Computed values

V_O near the a-Al2O3/a-InGaZn4O7 interface, distance from interface 1 into the amorphous InGaZn4O7: 2.2 Å by HISS (remark: one site in one model; a metastable level in HSE06; the same calculation in HSE06 missed its lab check) -> transition level above valence band of amorphous InGaZn4O7 (+1/0) 2.25 eV
defect complex V_O + 2 H near the heterointerface of an amorphous HfO2 film on amorphous InGaZn4O7, distance from interface 1 into the amorphous InGaZn4O7: 6.7 Å by HISS (remark: one site in one model; the glass itself may hold the carrier; the passivant doesn't stay bonded at the defect; includes a wider rearrangement of the stack; the same calculation in HSE06 missed its lab check) -> transition level above valence band of amorphous InGaZn4O7 (+4/+2) 3.01 eV